Q: What does transition-state theory on r2SCAN+rVV10 give for the reaction MoCl5 → MoCl5* (between the inhibitors) at a full inhibitor layer of ethanol (bound by EtOH → C2H5O* + ½ H2; 6.7 per nm²) on bare W(110) surface (10 Pa gas pressure, 1.48 nm² cell) (remark: not checked against measurements; each molecule is taken to wait as the bound ion; from a constrained structure, not a true saddle; the adsorbed precursor is ionized, so this holds only at about one per cell; the inhibitors move aside, over an unknown barrier; the product can fall back, so it assumes a further step that takes 1 s; the top may be a constrained point on the way into the layer; with estimated vibrations)?
A: The log10 of net reaction events per site per second at 250 °C, disregarding competing reactions is -5.3, the log10 of net reaction events per site per second at 400 °C, disregarding competing reactions is -3.2 and the log10 of net reaction events per site per second at 550 °C, disregarding competing reactions is -3.6.

Task: estimate the transition-state theory on rev-vdW-DF2//r2SCAN+rVV10 result for the reaction Mo(CO)6 → MoC6O6(NH2)* (in which the surface's Si-N bond parts, with what it took from the surface in brackets) at a full inhibitor layer of acetylacetone (enol) (bound by Hacac + NH2* → C5H7O2* + NH3; 3.4 per nm²) on amorphous Si3N4 with 4.3 NH2 and 4.3 NH per nm² (1.16 nm² cell, gas at 10 Pa) (remark: not checked against measurements; from a constrained structure, not a true saddle; its edge-sharing tetrahedra may be unusually reactive; one patch of a glass that a learned potential made; the final products' energy is unknown; the slab has a lower form; with estimated vibrations).
Answer: log10 of net reaction events per site per second at 150 °C, disregarding competing reactions -49.1, log10 of net reaction events per site per second at 250 °C, disregarding competing reactions -39.7 and log10 of net reaction events per site per second at 350 °C, disregarding competing reactions -33.4

Q: What does transition-state theory on optB88-vdW//r2SCAN+rVV10 give for the reaction O-H* + Mo(MeCp)(CO)2(NO) → O-Mo(CO)2(NO)* + MeCpH (Mo(MeCp)(CO)2(NO) = dicarbonyl(methylcyclopentadienyl)(nitrosyl)molybdenum) at a full inhibitor layer of aniline (bound by aniline + OH* → C6H6N* + H2O; 4.5 per nm²), less one molecule per cell, on a-Al2O3 with an OH site density of 7.2 sites/nm² (10 Pa gas pressure, 1.11 nm² cell) (remark: not checked against measurements; from a constrained structure, not a true saddle; one patch of a glass that a learned potential made; the final products' energy is unknown; the slab has a lower form; with estimated vibrations)?
A: The log10 of net reaction events per site per second at 150 °C, disregarding competing reactions is -51.3, the log10 of net reaction events per site per second at 250 °C, disregarding competing reactions is -42.0 and the log10 of net reaction events per site per second at 350 °C, disregarding competing reactions is -35.6.

Q: What does transition-state theory on HSE06-D3(BJ)//r2SCAN+rVV10 give for the reaction O-H* + Ru(tmm)(CO)3 → O-Ru(CO)3(tmm·H)* (Ru(tmm)(CO)3 = tricarbonyl(trimethylenemethane)ruthenium) on amorphous SiO2 with a methylated surface, used as a model of SiOCH, having 2.8 Si-CH3 and 1.4 OH per square nanometer (10 Pa gas pressure, 1.45 nm² cell) (remark: r2SCAN+rVV10 missed its lab check on sticking probabilities; one patch of a glass that a learned potential made; the product can fall back, so it assumes a further step that takes 1 s; the saddle may be that of another motion; the slab may have a lower form)?
A: The log10 of net reaction events per site per second at 150 °C, disregarding competing reactions is -6.5, the log10 of net reaction events per site per second at 250 °C, disregarding competing reactions is -6.9, the log10 of net reaction events per site per second at 350 °C, disregarding competing reactions is -8.0 and the log10 of net reaction events per site per second at 450 °C, disregarding competing reactions is -8.8.